Calculated properties

* IrAl (space group Pm-3m), slip by 1/2[11-1] on (112): RPBE on r2SCAN geometries (remark: not checked against measurements) γ-surface energy at the full slip vector, atoms relaxed only perpendicular to the slip plane 1446 mJ/m²